When tetragonal ZnIrTi4 (No. 123) is calculated with optB88-vdW, the volume is 15.8 A^3/atom.